Simulation summary

| formula | space group | system | theory | computed direct band gap [eV] |
|---|---|---|---|---|
| C2H6N10O2 | P-1 | at 1.5 gigapascals | HSE06+D3 | 4.550 |
| COSe | R3m | - | DD-r2SCANH | 7.560 |
| CoAgRb2Cl6 | P-3m1 | - | HSE | 2.457 |
| IrSbP | P21/c | -0.8% biaxial strain in the (001) plane | r²SCAN | 1.163 |